Calculated properties

orthorhombic palladium tin selenide (PdSnSe2) [Pmn21], (111) surface plane / RPBE / surface energy γ 0.20 J/m2
hexagonal ZrFe6Sn6 intermetallic [P6/mmm], (10-10) surface plane / DFT (r2SCAN) / surface energy γ 1.17 J/m2
orthorhombic Ba3ZnAl4 intermetallic [Pmmn], (100) surface plane / DFT (r2SCAN) / surface energy γ 0.62 J/m2
monoclinic lutetium tungsten oxide (LuWO4) [P2/c], (010) surface plane / r²SCAN+U+rVV10 / surface energy γ 1.20 J/m2
(211)-oriented zinc-blende MgSe surface [F-43m] / r²SCAN+rVV10 / surface energy γ 0.80 J/m2
V2InN [P63/mmc], (10-10) surface / DFT-PBEsol / surface energy γ 1.60 J/m2
monoclinic Pd4Cu3 intermetallic [C2/m], (100) surface plane / DFT (r2SCAN) / surface energy γ 1.66 J/m2
(101)-oriented tetragonal Ge2BP surface [I-42d] / DFT (r2SCAN) / surface energy γ 1.51 J/m2
orthorhombic rubidium copper oxide (RbCuO2) [Cmcm], (100) surface plane / DFT (r2SCAN) / surface energy γ 0.27 J/m2
cubic indium aluminum phosphide (In3AlP4) [P-43m], (100) surface plane / r²SCAN+rVV10 / surface energy γ 1.16 J/m2
Pt2Si [I4/mmm], (101) surface / DFT (r2SCAN) / surface energy γ 1.41 J/m2
tetragonal Sc5Pd3 intermetallic [P4/mmm], (001) surface plane / DFT (r2SCAN) / surface energy γ 1.22 J/m2
V2CP MAX phase [P63/mmc], (10-12) surface / DFT (r2SCAN) / surface energy γ 2.16 J/m2
tetragonal mercury indium aluminum sulfide (HgInAlS4) [I-4], (211) surface plane / r²SCAN+rVV10 (remark: perhaps lowered by a distortion) / surface energy γ 0.61 J/m2
Sr2ScGaO5 [Ima2], (010) surface / DFT (r2SCAN) (remark: may be polar) / surface energy γ 2.16 J/m2
orthorhombic barium niobium oxide (Ba4Nb14O23) [Cmmm], (110) surface plane / DFT (r2SCAN) / surface energy γ 1.18 J/m2